First-principles data

* Ba2PbNb3O9 (space group #123), under 5 GPa pressure: PBEsol (remark: doubtful) electronic density of states near the Fermi level (within about 0.4 eV) 0.252 states/eV per atom